tetragonal ordered ZnGe0.5Si0.5N2 (I-4, tetragonal) (carriers: electrons) was studied in full matrix elements in PBEsol, on HSE06's bands, where its electron mobility from full matrix elements equals 670 cm²/(V s).
The (001) surface of (NH4)2K10LiZn6RhF28 (P1) was studied in r2SCAN+rVV10, where its surface energy equals 0.3 J/m².
monoclinic Nb5Ba3O14N (Pc, monoclinic) was studied in r2SCANh, where its electronic permittivity equals 4.88, its lowest optical vibration at Γ equals 19 cm⁻¹ and its highest vibration at Γ, with the longitudinal shift equals 908 cm⁻¹.
Within r2SCAN+rVV10, the (116) surface of Be2SiAs2Te (I-4m2) is found to have an ionization energy of 5.4 eV.
orthorhombic IrCa3N3 (Cmcm, orthorhombic) was studied in r²SCAN, where its bulk modulus equals 98 GPa.
orthorhombic Al6Sb4Te3 (100) (Imm2, orthorhombic) was studied in r2SCAN+rVV10, where its surface energy equals 0.7 J/m².
rhombohedral S6As4O6 (R-3m, rhombohedral) was studied in G0W0@r2SCAN, before the exciton, where its computed band gap by G0W0, before the exciton equals 4.15 eV.
Within r2SCAN, from the Fermi surface, rhombohedral Al3Ga3Zn (R3, rhombohedral) is found to have a mean plasma frequency of 10.64 eV.
cubic W3Ni2Cs2O12 (P213, cubic) (temperature: 300) was studied in Boltzmann equation in r2SCAN+U (remark: without scattering by spins), where its mean lattice thermal conductivity at 300 K by the Boltzmann equation in r2SCAN+U equals 0.77 W/(m K), its lattice thermal conductivity in its worst direction at 300 K by the Boltzmann equation in r2SCAN+U equals 0.77 W/(m K) and its ratio of the best direction's lattice thermal conductivity to the worst's at 300 K by the Boltzmann equation in r2SCAN+U equals 1.00.
Within HSE, orthorhombic AuKO2 (Pmmm, orthorhombic) is found to have a computed least direct gap of 3.40 eV.
Within r2SCAN, for the best-conducting or the mean polarisation, U2Fe3Co (R-3m) (remark: above a zero of ε1 at 0.49 eV that is too damped to count) is found to have an energy of the lowest plasmon for the best-conducting or the mean polarisation of 15.31 eV.
cubic Ta6Pb4O19 (110) (I23, cubic) was studied in r²SCAN, where its surface energy equals 0.8 J/m².
tetragonal Re4V2Nb8O7 (P4/mmm, tetragonal) was studied in r²SCAN, where its shear modulus equals 150 GPa and its Young's modulus equals 379 GPa.
Within HSE, monoclinic SnK5P3 (P21/c, monoclinic) is found to have a computed least direct gap of 1.77 eV and a computed band gap with spin-orbit coupling of 1.77 eV.
Within r²SCAN, ZrTiFe4 (F-43m) is found to have a bulk modulus of 142 GPa.
hexagonal WVTiMg2N5 (P63mc, hexagonal) (wavelength: 633, thickness: 10) was studied in r²SCAN, where its share of sunlight that a flat surface absorbs equals 65 %, its transmittance of daylight through a film 10 nm thick equals 59 %, its mean absorption of a small sphere in water from 400 to 700 nm equals 8.8 μm² per μm³, its mean absorption of a small sphere in water from 700 to 1350 nm equals 7.2 μm² per μm³ and its mean ε2 of the transitions between bands from 800 to 2500 nm equals 14.0.
orthorhombic BeCN2 (Cmc21, orthorhombic) (temperature: 300) was studied in PET-MAD, anharmonic (SCPH), static frequency at 300 K, on a structure that the potential relaxed and DFT didn't, where its static frequency of the lowest optical mode at Γ at 300 K by SCPH in a learned potential equals 268 cm⁻¹.
Within r2SCAN+U, cubic Ti3YO6 (Ia-3, cubic) is found to have a bulk modulus of 181 GPa.
rhombohedral AlIr2ReY4CaH24 (R3m, rhombohedral) was studied in r²SCAN, where its formation energy equals -0.5 eV per atom.
Within HSE, Li4Cu2NbVS8 (P-4m2) (temperature: 300) is found to have a lattice thermal conductivity along c at 300 K by the Boltzmann equation in HSE06 of 7.08 W/(m K).
triclinic ordered CaSn0.5Si0.5O2I (P-1, triclinic) was studied in r²SCAN, where its density equals 4.08 g/cm³, its energy above competing phases equals 31 meV/atom and its cohesive energy equals 5.05 eV/atom.
orthorhombic GaSrP (Pnma, orthorhombic) was studied in HSE, where its computed band gap equals 0.7 eV.
orthorhombic Sn2S (Imma, orthorhombic) was studied in r²SCAN, where its bulk modulus equals 24 GPa.
Within HSEsol, triclinic GaZnCd2Si2As5Se (P1, triclinic) is found to have a computed least direct gap of 1.79 eV and a density of 5.21 g/cm³.